{"compound": "(110) Lu5Ir4Ge10 surface", "space_group": "P4/mbm, #127", "method": "DFT (r2SCAN)", "work function [eV]": 3.64}
{"compound": "PrC12Br2", "space_group": "Fmmm, #69", "method": "r²SCAN+rVV10", "density [g/cm³]": 3.47, "energy above competing phases [meV/atom]": 55, "states at Fermi level [per eV per atom]": 0.10}
{"compound": "Ca9In10Ge12O48", "space_group": "F222, #22", "method": "DFT (r2SCAN)", "bulk modulus [GPa]": 128}
{"compound": "baria", "space_group": "I41md, #109", "method": "DFT (r2SCAN)", "net magnetic moment [μB/atom]": 0.00}
{"compound": "RbVO3", "space_group": "Pbcm", "method": "DFT (r2SCAN)", "bulk modulus [GPa]": 29, "experiment": "bulk modulus = 42.9 GPa (single crystal, isothermal, linear P-V fit, single-crystal XRD)"}
{"compound": "Ca3Sc4O9", "space_group": "R3, #146", "method": "DFT (r2SCAN)", "density [g/cm³]": 3.57, "energy above competing phases [meV/atom]": 66, "cohesive energy [eV/atom]": 6.56}
{"compound": "(10-10) gallium orthovanadate surface", "space_group": "P3121, #152", "method": "r²SCAN+U", "remark": "perhaps lowered by a distortion", "surface energy [J/m2]": 0.84}
{"compound": "Pd11Ag24Po", "space_group": "Cm, #8", "method": "DFT (r2SCAN)", "shear modulus [GPa]": 34, "Young's modulus [GPa]": 94}
{"compound": "titanium(IV) oxide", "space_group": "C2/m, #12", "method": "DFT (r2SCAN)", "shear modulus [GPa]": 46, "Young's modulus [GPa]": 119, "experiment": "TiO2 (rutile, P42/mnm): Young's modulus = 290 GPa; TiO2 (tetragonal): shear modulus = 113 GPa (polycrystal, 293 K)"}
{"compound": "NaMg2Al2SbTe4", "space_group": "C2, #5", "method": "r²SCAN+rVV10", "calculated band gap [eV]": 2.54}
{"compound": "Sn3Ta2S4", "space_group": "R-3m, #166", "method": "vdW-DF3-opt2", "formation energy [eV/atom]": -0.82}
{"compound": "K4Sn2GeSi", "space_group": "I-4, #82", "method": "DFT (r2SCAN)", "formation energy [eV/atom]": -0.29}
{"compound": "SrHfN2", "space_group": "P4/nmm, #129", "method": "QSGW with the vertex", "band gap by QSGW with the vertex [eV]": 3.31, "least direct gap by QSGW with the vertex [eV]": 3.31}
{"compound": "Mn3Zn3B", "space_group": "Fd-3m, #227", "method": "DFT (r2SCAN)", "net magnetic moment [μB/atom]": 1.40}
{"compound": "(100) strontium selenite surface", "space_group": "Pnma, #62", "method": "band alignment in G0W0 (on r²SCAN's bands)", "ionisation energy by G0W0 at the most stable face [eV]": 7.41, "electron affinity by G0W0 at the most stable face [eV]": 0.79}
{"compound": "Re3Si", "space_group": "P42/n, #86", "method": "DFT (r2SCAN)", "density [g/cm³]": 17.29, "cohesive energy [eV/atom]": 6.93, "states at Fermi level [per eV per atom]": 0.55}
{"compound": "K4Mg3AlTe4SCl3", "space_group": "P1", "method": "DFT (r2SCAN)", "formation energy [eV/atom]": -1.50}
{"compound": "W3Te2Se4", "space_group": "Cmcm, #63", "method": "r²SCAN+rVV10", "bulk modulus [GPa]": 46}
{"compound": "La3CuO6", "space_group": "P2/m", "method": "r²SCAN+U", "net magnetic moment [μB/atom]": 0.00}
{"compound": "MgBe2Te3", "space_group": "Cmc21, #36", "method": "r²SCAN+rVV10", "energy above competing phases [meV/atom]": 34}
{"compound": "BaSr4O5", "space_group": "R-3m", "system": "(10-14) surface", "method": "r²SCAN+rVV10", "semilocal ionisation energy [eV]": 2.68, "semilocal electron affinity [eV]": -0.72}
{"compound": "NaY2I2Cl", "space_group": "I4/mmm, #139", "method": "hybrid DFT (HSE06)", "calculated least direct gap [eV]": 1.16}
{"compound": "Y5ThO9", "space_group": "C2/m, #12", "method": "DFT (r2SCAN)", "density [g/cm³]": 6.39, "energy above competing phases [meV/atom]": 90, "cohesive energy [eV/atom]": 7.24}
{"compound": "InGaN2", "space_group": "Pna21, #33", "method": "DFT (r2SCAN)", "net magnetic moment [μB/atom]": 0.00}